When a sheet of GaS is calculated with PET-OMat-S (machine-learned potential), the mean in-plane Young's modulus of the sheet is 75.11 N/m.

When BiSe$_2$ (C2/m) is calculated with SCAN (remark: doubtful: it includes the strain energy of another functional's geometry), the formation energy is -0.2 eV/atom.

When HfW$_2$MoN$_4$ (P$\bar{6}$m2) is calculated with PBE, the density of states within about 0.2 eV of the Fermi level is 0.390 states/eV per atom.

We ran PW91 on B$_2$AsSb (P3m1) ((0001)-plane biaxial strain: -2.4%) and found that its energy relative to the unstrained cell is 17.71 meV/atom and its mean in-plane stress, positive in tension is -7.486 GPa.